{"compound": "SrCaCu2", "space_group": "No. 160", "method": "r2SCAN+rVV10", "minimum Cu–Cu interatomic distance [angstrom]": 2.43, "minimum calcium–copper bond distance d_min [angstrom]": 3.01, "minimum strontium–copper bond distance d_min [angstrom]": 3.18}
{"compound": "Zr3Pd4Zn2", "space_group": "No. 12", "method": "DFT (r2SCAN)", "minimum palladium–zinc bond distance d_min [angstrom]": 2.55, "minimum zirconium–palladium bond distance d_min [angstrom]": 2.74}
{"compound": "MnFeNi4", "space_group": "No. 12", "method": "DFT (r2SCAN)", "minimum Ni–Ni interatomic distance [angstrom]": 2.44, "minimum iron–nickel bond distance d_min [angstrom]": 2.46, "minimum manganese–nickel bond distance d_min [angstrom]": 2.50}
{"compound": "Na4Tb3YSe8", "space_group": "No. 166", "method": "r2SCAN+rVV10", "minimum terbium–selenium bond distance d_min [angstrom]": 2.87, "minimum yttrium–selenium bond distance d_min [angstrom]": 2.87, "minimum sodium–selenium bond distance d_min [angstrom]": 3.00}
{"compound": "La3ScS6", "space_group": "Pnnm", "method": "DFT (r2SCAN)", "minimum scandium–sulfur bond distance d_min [angstrom]": 2.48, "minimum lanthanum–sulfur bond distance d_min [angstrom]": 2.84}
{"compound": "La2CuAu3Zn4", "space_group": "No. 115", "method": "DFT (r2SCAN)", "minimum gold–zinc bond distance d_min [angstrom]": 2.52, "minimum copper–zinc bond distance d_min [angstrom]": 2.52, "minimum lanthanum–gold bond distance d_min [angstrom]": 3.35}
{"compound": "SrNi4Sn12", "space_group": "No. 204", "method": "DFT (r2SCAN)", "minimum nickel–tin bond distance d_min [angstrom]": 2.56, "minimum strontium–tin bond distance d_min [angstrom]": 3.49}
{"compound": "Eu3TiO6", "space_group": "No. 36", "method": "DFT (r2SCAN)", "minimum titanium–oxygen bond distance d_min [angstrom]": 1.81, "minimum europium–oxygen bond distance d_min [angstrom]": 2.24}
{"compound": "Cr3NiN", "space_group": "No. 11", "method": "DFT (r2SCAN)", "minimum chromium–nitrogen bond distance d_min [angstrom]": 1.95, "minimum chromium–nickel bond distance d_min [angstrom]": 2.49}
{"compound": "ScHfSnC", "space_group": "No. 186", "method": "DFT (r2SCAN)", "minimum hafnium–carbon bond distance d_min [angstrom]": 2.26, "minimum scandium–carbon bond distance d_min [angstrom]": 2.31, "minimum hafnium–tin bond distance d_min [angstrom]": 3.09}
{"compound": "Sr2Sc2Bi2S", "space_group": "No. 139", "method": "r2SCAN+rVV10", "minimum scandium–sulfur bond distance d_min [angstrom]": 2.45, "minimum strontium–sulfur bond distance d_min [angstrom]": 2.93, "minimum scandium–bismuth bond distance d_min [angstrom]": 3.25}
{"compound": "Li2RhIn", "space_group": "No. 216", "method": "DFT (r2SCAN)", "minimum Li–Li interatomic distance [angstrom]": 2.71, "minimum lithium–rhodium bond distance d_min [angstrom]": 2.71, "minimum rhodium–indium bond distance d_min [angstrom]": 2.71}
{"compound": "ScFeB4", "space_group": "Pbam", "method": "DFT (r2SCAN)", "minimum B–B interatomic distance [angstrom]": 1.68, "minimum iron–boron bond distance d_min [angstrom]": 2.12, "minimum scandium–boron bond distance d_min [angstrom]": 2.47}
{"compound": "La6Si7Br3", "space_group": "Pmmn", "method": "DFT (r2SCAN)", "minimum Si–Si interatomic distance [angstrom]": 2.41, "minimum lanthanum–silicon bond distance d_min [angstrom]": 3.07, "minimum lanthanum–bromine bond distance d_min [angstrom]": 3.16}
{"compound": "MnCoPdAl", "space_group": "No. 216", "method": "DFT (r2SCAN)", "minimum cobalt–aluminum bond distance d_min [angstrom]": 2.58, "minimum manganese–cobalt bond distance d_min [angstrom]": 2.58, "minimum manganese–palladium bond distance d_min [angstrom]": 2.58}
{"compound": "Ni2S", "space_group": "No. 15", "method": "DFT (r2SCAN)", "minimum nickel–sulfur bond distance d_min [angstrom]": 2.15}